Simulation summary

P at the Σ7(321)[-111] symmetric tilt GB in bcc W (interstitial occupancy, solute areal density of 5.32×10¹⁴ cm⁻²) was studied in DFT-r2SCAN, where its minimum P–W separation equals 2.40 Å, its shortest phosphorus-phosphorus distance equals 2.74 Å, its Bader charge on the phosphorus solute equals -1.01 e and its dilation normal to the GB plane relative to the clean GB equals 0.47 Å.